compound; case; theory; remark; result
bare Co(0001); "reaction Mo(cht)(CO)3 → C10H7MoO3* + H* (by C-H scission; Mo(cht)(CO)3 = tricarbonyl(cycloheptatriene)molybdenum), 0.84 nm² cell"; rev-vdW-DF2//r²SCAN+rVV10; "not checked against measurements; other bonds change too"; reaction energy (from the separated reactants to the adsorbed products) -2.36 eV
Si(100)-(2×1), with one NH2 and one H on each dimer, and every NH2 on the same side of the row; reaction N-H* + Hf(MeCp)2Me(OMe) → N-Hf(MeCp)2Me* + MeOH (Hf(MeCp)2Me(OMe) = methoxo(methyl)bis(methylcyclopentadienyl)hafnium), 1.18 nm² cell; ωB97M-V//r²SCAN+rVV10; not checked against measurements; "reaction energy (from the separated reactants to the adsorbed products) -0.27 eV; reaction energy (from the separated reactants to the separated products) 0.23 eV; reaction energy (from the separated reactants to the separated products, with the surface annealed) -0.01 eV; desorption energy of the gaseous product 0.50 eV"
a-WO3 with 4.1 OH/nm² (W native oxide model); "reaction O-H* + Hf(NMe2)4 → O-Hf(NMe2)3* + HNMe2 (Hf(NMe2)4 = tetrakis(dimethylamido)hafnium) at a full inhibitor layer of 3-hexyne (bound by hexyne + H* → C6H11*; 2.7 per nm²), 1.46 nm² surface unit cell"; r²SCAN+rVV10; "not checked against measurements; a surface atom is drawn up, over an unknown barrier; may be too low, as electrons probably enter the slab's coarsely sampled conduction band; one patch of a glass that a learned potential made"; "reaction energy (from the separated reactants to the adsorbed products) 0.79 eV; reaction energy (from the separated reactants to the separated products) 0.19 eV"
amorphous SiO2 with 4.1 OH per nm²; "reaction O-H* + SiH2I2 → O-SiH2I* + HI at a full inhibitor layer of (dimethylamino)trimethylsilane (bound by SiMe3(NMe2) + H* → SiC3H9* + C2H7N; 2.8 per nm²), less one molecule per cell,, 1.45 nm² cell, gas at 10 Pa"; transition-state theory on ωB97M-V//r²SCAN+rVV10; "not checked against measurements; from a constrained structure, not a true saddle; one patch of a glass that a learned potential made; the slab has a lower form; with estimated vibrations"; "Arrhenius activation energy of the reaction from the adsorbed state (400 °C) 0.84 eV; log10 of the rate constant of the reaction from the adsorbed state in s⁻¹ (400 °C) 5.7; log10 of the reverse rate constant in s⁻¹ (400 °C) 4.9; log10 of the reaction probability per collision (400 °C) -7.7"
Cu(100)-c(2×2)-Cl (fourfold hollow sites); HfCl4 adsorbed, 10 Pa gas pressure, 1.01 nm² cell; transition-state theory on rev-vdW-DF2//r²SCAN+rVV10; not checked against measurements; log10 of the equilibrium fractional coverage by the intact molecule, ignoring reactions (250 °C) -9.5
amorphous MoO3, OH coverage 4.1 nm⁻² (native MoOx model); "H2 adsorbed on a full inhibitor layer of ethanol (bound by EtOH + OH* → C2H5O* + H2O; 3.4 per nm²), 10 Pa gas pressure, 1.46 nm² cell"; transition-state theory on ωB97M-V//r²SCAN+rVV10; "r2SCAN+rVV10 missed its lab check on layers' densities and losses; one patch of a glass that a learned potential made"; log10 of the equilibrium fractional coverage by the intact molecule, ignoring reactions (250 °C) -7.8
amorphous HfO2 with 6.7 OH/nm²; full inhibitor layer of benzoic acid (bound by PhCOOH + OH* → C7H5O2* + H2O), 1.19 nm² supercell, coverage of 5.0 molecules/nm²; optB88-vdW//r²SCAN+rVV10; "r2SCAN+rVV10 missed its lab check on layers' densities and losses; one patch of a glass that a learned potential made"; mean reaction energy per molecule -0.74 eV
Mo(110), with half a layer of O in threefold hollows (2×1); "reaction Hf(NMe2)4 → C8H23HfN4* + H* (by C-H scission, on the surface's metal atoms; Hf(NMe2)4 = tetrakis(dimethylamido)hafnium) at a full inhibitor layer of (dimethylamino)trimethylsilane (bound by SiMe3(NMe2) → SiC3H9* + C2H6N*; 1.1 per nm²), 1.82 nm² cell"; optB88-vdW//r²SCAN+rVV10; "not checked against measurements; no path to this product was searched; the inhibitors move aside, over an unknown barrier"; reaction energy (from the separated reactants to the adsorbed products) -1.62 eV
wz-CoO(0001) with 5.7 bridging OH nm⁻², as a model of the native oxide on cobalt; "tetrakis(dimethylamido)hafnium adsorbed on a full inhibitor layer of butylphosphonic acid (bound by BuPO3H2 → PC4H10O3* + H*; 2.8 per nm²), 10 Pa gas pressure, 1.40 nm² cell"; transition-state theory on optB88-vdW//r²SCAN+rVV10; "not checked against measurements; this method nearly closes the oxide's gap; with estimated vibrations"; log10 of the equilibrium fractional coverage by the intact molecule, ignoring reactions (250 °C) -3.2
GaN(0001) with 3/4 ML OH and 1/4 ML H2O on the top-layer Ga atoms; reaction O-H* + HfCl4 → O-HfCl3* + HCl, 1.05 nm² surface unit cell; optB88-vdW//r²SCAN+rVV10; "not checked against measurements; other bonds change too; the polar slab has an unscreened field; the slab has a lower form"; "reaction energy (from the separated reactants to the adsorbed products) -1.93 eV; reaction energy (from the separated reactants to the separated products) -1.57 eV; desorption energy of the gaseous product 0.36 eV"
bare TiN(100); "reaction [C8H17S]* + Ru(tmm)(CO)3 → [C8H17S]Ru(tmm)(CO)2* + CO (Ru(tmm)(CO)3 = tricarbonyl(trimethylenemethane)ruthenium) at a full inhibitor layer of 1-octanethiol (bound by OctSH → C8H17S* + ½ H2; 5.6 per nm²), 1.78 nm² cell"; r²SCAN+rVV10; "not checked against measurements; a structure isn't fully relaxed; from a constrained structure, not a true saddle"; "transition-state energy (relative to the separated reactants) 11.51 eV; activation barrier (from the adsorbed state) 11.82 eV"
bare cubic TaN(100), distorted; "HfCl4 adsorbed on a full inhibitor layer of ethanol (bound by EtOH → C2H5O* + ½ H2; 7.8 per nm²), less one molecule per cell,, 1.54 nm² cell, gas at 10 Pa"; transition-state theory on rev-vdW-DF2//r²SCAN+rVV10; "not checked against measurements; its electronic state is in doubt; the adsorbed precursor has a lower state, perhaps behind a barrier; the ideal slab's distortion is peculiar to this cell; with estimated vibrations"; log10 of the equilibrium fractional coverage by the intact molecule, ignoring reactions (250 °C) -10.3
amorphous Si3N4 with 4.3 NH2 and 4.3 NH per nm²; "reaction [C2H3O2]* + MoCp2H2 → H* + [C2H3O2]MoH(C5H5)2 (MoCp2H2 = bis(cyclopentadienyl)dihydridomolybdenum) at a full inhibitor layer of acetic acid (bound by AcOH + NH2* → C2H3O2* + NH3; 4.3 per nm²), 1.16 nm² cell"; optB88-vdW//r²SCAN+rVV10; "not checked against measurements; its edge-sharing tetrahedra may be unusually reactive; one patch of a glass that a learned potential made; the slab has a lower form"; "transition-state energy (relative to the separated reactants) 2.12 eV; activation barrier (from the adsorbed state) 3.16 eV; reaction energy (from the separated reactants to the adsorbed products) 0.44 eV; reaction energy (from the separated reactants to the separated products) 1.27 eV"
Si0.5Ge0.5(100), with OH on each dimer's Si and H on its Ge, on alternate sides of the row; "reaction O-H* + HfCl4 → O-HfCl3* + HCl at a full inhibitor layer of (dimethylamino)trimethylsilane (bound by SiMe3(NMe2) + H* → SiC3H9* + C2H7N; 3.3 per nm²), less one molecule per cell,, 1.22 nm² cell, gas at 10 Pa"; transition-state theory on HSE06-D3(BJ)//r²SCAN+rVV10; "not checked against measurements; one random arrangement of the alloy; with estimated vibrations"; "log10 of the net rate per site in s⁻¹, ignoring competing reactions (150 °C) 2.8; log10 of the net rate per site in s⁻¹, ignoring competing reactions (250 °C) 3.1; log10 of the net rate per site in s⁻¹, ignoring competing reactions (350 °C) 2.5"
clean (110) facet of W; "reaction HfCp2Cl2 → C10H9Cl2Hf* + H* (by C-H scission; HfCp2Cl2 = dichlorobis(cyclopentadienyl)hafnium) at a full inhibitor layer of aniline (bound by aniline → C6H6N* + ½ H2; 2.7 per nm²), 10 Pa gas pressure, 1.48 nm² cell"; transition-state theory on r²SCAN+rVV10; "not checked against measurements; with estimated vibrations"; "Arrhenius activation energy of the reaction from the adsorbed state (250 °C) 1.46 eV; log10 of the prefactor of the reaction from the adsorbed state in s⁻¹ (250 °C) 12.0; log10 of the rate constant of the reaction from the adsorbed state in s⁻¹ (250 °C) -2.0; log10 of the reverse rate constant in s⁻¹ (250 °C) 2.5; log10 of the reaction probability per collision (250 °C) -11.9"
amorphous TiO2 with 4.1 OH/nm²; inhibitor layer of trimethoxy(propyl)silane (bound by Si(nPr)(OMe)3 + H* → SiC5H13O2* + CH4O), 1.46 nm² surface unit cell; ωB97M-V//r²SCAN+rVV10; "r2SCAN+rVV10 missed its lab check on layers' densities and losses; one patch of a glass that a learned potential made; sensitive to the site"; saturation coverage (until sites run out or further molecules gain over 0.9 eV less than the first) 2.0 molecules per nm²
clean (10-10) facet of Ru; reaction Hf(NMe2)4 → Hf(NMe2)3* + NMe2* (Hf(NMe2)4 = tetrakis(dimethylamido)hafnium), 0.92 nm² surface unit cell; RPBE//r²SCAN+rVV10; "not checked against measurements; its electronic state is in doubt; r2SCAN+rVV10's magnetism here may be an artefact"; reaction energy (from the separated reactants to the adsorbed products, with the surface annealed) -0.41 eV
clean (001) surface of C54-type TiSi2; "MoO2Cl2 adsorbed on a full inhibitor layer of aniline (bound by aniline → C6H6N* + H*; 4.5 per nm²), less one molecule per cell,, 1.57 nm² surface unit cell"; rev-vdW-DF2//r²SCAN+rVV10; "not checked against measurements; a ligand has nearly transferred in the adsorbed state; includes a rearrangement of the surface; the slab has a lower form"; molecular adsorption energy (negative if bound) -2.29 eV
model Ru native oxide: disordered RuO2 overlayer on Ru(0001), 3.8 OH per nm²; "reaction C4H9S* + H2O → BuSH + OH* at a full inhibitor layer of butanethiol (bound by BuSH + OH* → C4H9S* + H2O; 3.8 per nm²), 1.57 nm² surface unit cell"; r²SCAN+rVV10; "a structure isn't fully relaxed; one patch of a glass that a learned potential made"; "H-S distance at the transition state (a bond that the reaction forms) 1.42 Å; O-H distance at the transition state (a bond that the reaction breaks) 1.60 Å; S-Ru distance at the transition state (a bond that the reaction breaks, shorter of two) 2.41 Å; S-Ru distance at the transition state (a bond that the reaction breaks, longer of two) 2.45 Å; lower bound on the transition state's imaginary frequency 575 cm-1; zero-point correction to the transition-state energy (relative to the separated reactants) -0.03 eV"
clean CoSi2(111) terminated by a Si-Co-Si trilayer; reaction MoF6 → MoF5* + F*, 1.10 nm² surface unit cell; r²SCAN+rVV10; "this method missed its lab check on barriers; a higher saddle may lie on the way; a lower path may exist; a structure isn't fully relaxed; other bonds change too; the saddle covers only part of the step; the saddle may be that of another motion"; transition-state energy (relative to the separated reactants) -2.24 eV
2×1-reconstructed Ge(100) with both atoms of each dimer terminated by one H apiece; aniline adsorbed, 10 Pa gas pressure, 1.28 nm² cell; transition-state theory on r²SCAN+rVV10; not checked against measurements; log10 of the equilibrium fractional coverage by the intact molecule, ignoring reactions (250 °C) -9.0
uncovered WC(0001) terminated by W; reaction MoO2Cl2 → MoO2Cl* + Cl*, 0.88 nm² surface unit cell; r²SCAN+rVV10; not checked against measurements; reaction energy (from the separated reactants to the adsorbed products, with the surface annealed) -5.43 eV
amorphous Ta2O5 with 4.7 OH/nm²; "tricarbonyl(trimethylenemethane)ruthenium adsorbed on a full inhibitor layer of butylphosphonic acid (bound by BuPO3H2 + OH* → PC4H10O3* + H2O; 4.7 per nm²), 1.27 nm² surface unit cell"; transition-state theory on r²SCAN+rVV10; "not checked against measurements; one patch of a glass that a learned potential made; the slab has a lower form; with estimated vibrations"; log10 of the rate constant of molecular desorption in s⁻¹ (150 °C) 12.4
hydroxylated monoclinic ZrO2(-111), with 4.5 bridging OH per nm², carrying the product of O-H* + MoOF4 → O-MoOF3* + HF; reaction MoOF3* + H2 → MoHF3(OH)*, 1.33 nm² cell; ωB97M-V//r²SCAN+rVV10; "not checked against measurements; includes a rearrangement of the surface"; activation barrier (from the adsorbed state) 1.48 eV
amorphous Al2O3 with 7.2 OH/nm²; "reaction C11H19O2* + H2 → Hthd + H* at a full inhibitor layer of 2,2,6,6-tetramethyl-3,5-heptanedione (enol) (bound by Hthd + OH* → C11H19O2* + H2O; 1.8 per nm²), 10 Pa gas pressure, 1.11 nm² cell"; transition-state theory on r²SCAN+rVV10; "this method missed its lab check on layers' densities and losses; a higher saddle may lie on the way; crowded by its periodic images; one patch of a glass that a learned potential made; the slab has a lower form"; "log10 of the net rate per site in s⁻¹, ignoring competing reactions (150 °C) -21.5; log10 of the net rate per site in s⁻¹, ignoring competing reactions (250 °C) -16.1; log10 of the net rate per site in s⁻¹, ignoring competing reactions (350 °C) -12.9; log10 of the net rate per site in s⁻¹, ignoring competing reactions (450 °C) -10.7"
bare Ru(0001) versus amorphous Si2N2O with 1.7 NH2, 3.4 OH and 3.4 NH per nm²; initial uptake of bis(cyclopentadienyl)ruthenium with no inhibitor, precursor partial pressure 10 Pa; transition-state theory on optB88-vdW//r²SCAN+rVV10 (no better than guessing on published processes); "r2SCAN+rVV10 missed its lab check on sticking probabilities; first steps on ideal surfaces, not a film's selectivity; one patch of a glass that a learned potential made; the limits are for a further step that takes 1 s or no time; the slab has a lower form; this approach missed its lab check on selectivity; uptake on Ru(0001) may be too high"; "lower limit of log10 of the uptake rate on Ru(0001) over that on Si2N2O (150 °C) 18.8; upper limit of log10 of the uptake rate on Ru(0001) over that on Si2N2O (150 °C) 22.4"
NiAl (110), bare; "reaction Hf(NMe2)4 → Hf(NMe2)3* + NMe2* (Hf(NMe2)4 = tetrakis(dimethylamido)hafnium) at a full inhibitor layer of butanethiol (bound by BuSH → C4H9S* + ½ H2; 6.5 per nm²), less one molecule per cell,, 10 Pa gas pressure, 0.92 nm² cell"; transition-state theory on optB88-vdW//r²SCAN+rVV10; "not checked against measurements; a lower path may exist; a surface atom is drawn up, over an unknown barrier; an inhibitor lifts off the surface, over an unknown barrier; an unconfirmed saddle; includes a rearrangement of the surface; the inhibitors move aside, over an unknown barrier; the reference layer relaxed to a lower form; with estimated vibrations"; "Arrhenius activation energy of the reaction from the adsorbed state (250 °C) 2.39 eV; log10 of the rate constant of the reaction from the adsorbed state in s⁻¹ (250 °C) -14.5; log10 of the forward rate per site in s⁻¹, ignoring the reverse reaction (250 °C) -19.8"